DFT results

At the r²SCAN shifted to the HSE06 gap + spin-orbit coupling level, Bi2MgSnO6 in P2_1/c shows an optical absorption edge at 1 μm⁻¹ (direct transitions only) of 3.64 eV, a calculated absorption onset energy minus bandgap of 0.13 eV, an optical absorption edge at 10 μm⁻¹ (direct transitions only) of 3.76 eV, an α_dir(589 nm) of 0.00 per μm and an ideal solar cell efficiency η (thickness L = 0.5 μm, direct absorption) of 0.7 %.
At the r²SCAN+rVV10 shifted to the HSE06 gap level, C12H12Br2CdN4O6 in Fdd2 shows an optical absorption edge at 1 μm⁻¹ (direct transitions only) of 3.23 eV, a calculated absorption onset energy minus bandgap of 0.36 eV, an optical absorption edge at 10 μm⁻¹ (direct transitions only) of 3.27 eV, an α_dir(589 nm) of 0.00 per μm and an ideal solar cell efficiency η (thickness L = 0.5 μm, direct absorption) of 3.5 %.